crystal & case & theory & remark & result \\
\hline
bare (111) face of copper & reaction TiI4 → TiI3* + I* at a full inhibitor layer of aniline (bound by aniline → C6H6N* + ½ H2; 5.4 per nm²), less one molecule per cell,, lateral cell area: 1.48 nm² & r²SCAN+rVV10 & - & Ti–I distance between the reacting atoms in the transition state 2.99 angstrom; I–Cu distance between the reacting atoms in the transition state 3.64 angstrom \\
bare Ru(0001) & reaction TiI4 → TiI3* + I* at a full inhibitor layer of aniline (bound by aniline → C6H6N* + ½ H2; 1.9 per nm²), less one molecule per cell,, 1.57 nm² cell & r²SCAN+rVV10 & an unconfirmed saddle; other bonds change too & Ti–I distance between the reacting atoms in the transition state 4.41 angstrom; I–Ru distance between the reacting atoms in the transition state 2.72 angstrom \\